{"formula": "tetragonal Y2Ge2O7", "xc": "r2SCAN with independent particles and HSE06's gap, at 589 nm", "double refraction at 589 nm (if that is longer than the direct-gap wavelength)": 0.020, "refractive index n at 589 nm (below the direct band gap)": 1.84}
{"formula": "beta-Ta2N", "xc": "r2SCAN+rVV10", "width of the photon-energy range with indefinite permittivity [eV]": 0.00, "chroma": 4, "lightness L*": 77, "a* (redness/greenness)": -1, "yellowness (b*)": 4, "smallest principal plasma frequency ħω_p [eV]": 3.30}
{"formula": "Hg2ZnS3", "sg": "Cmc2_1", "xc": "evGW0 from r2SCAN", "minimum vertical QP gap in eigenvalue-only self-consistent GW with fixed W (evGW0) [eV]": 1.43}
{"formula": "YCu4In", "sg": "F-43m", "case": "(100) surface", "xc": "r²SCAN", "work function Φ [eV]": 3.03}
{"formula": "C3O6N8", "sg": "P2_12_12", "xc": "HSE06", "calculated band-gap energy [eV]": 3.85}
{"formula": "ZrSnO4", "sg": "Cmmm", "xc": "AMSET without the carriers' screening of phonons (r2SCAN's bands fitted to HSE06's, with spin-orbit coupling)", "POP share of the total electron scattering rate at 900 K (pure crystal) [%]": 99, "n-type power factor anisotropy at 900 K (AMSET, best-axis peak over worst-axis value at the same doping)": 2.2, "AMSET power factor at 900 K and optimal electron doping along the most favourable axis [μW/(cm K²)]": 2.9, "electrical conductivity σ calculated with AMSET for 10¹⁹ cm⁻³ electron doping at 900 K [S/cm]": 16, "μn from AMSET at 900 K and 10¹⁹ electrons/cm³ [cm²/(V s)]": 10}
{"formula": "sulvanite Cu3NbTe4", "xc": "strained cells' stresses (r2SCAN)", "longitudinal modulus used as AMSET input [GPa]": 65}
{"formula": "BiScS3", "sg": "R3c", "case": "(11-20) surface", "xc": "r²SCAN", "surface energy γ [J m⁻²]": 0.61}
{"formula": "Y3CoO6", "sg": "R-3", "xc": "r2SCAN with the gap of HSE06, with independent particles", "Im(ñ) of the film at 193 nm": 0.86, "optical constant n of the film at a wavelength of 193 nm": 2.33}
{"formula": "Zr2Zn", "sg": "I4/mmm", "case": "(211) surface", "xc": "r²SCAN", "work function Φ [eV]": 3.72}
{"formula": "Hf2Cd (103) surface", "sg": "I4/mmm", "xc": "r²SCAN", "surface energy γ [J m⁻²]": 1.66}
{"formula": "HgIn4Te3", "sg": "P2/c", "xc": "r²SCAN", "bulk elastic modulus [GPa]": 35}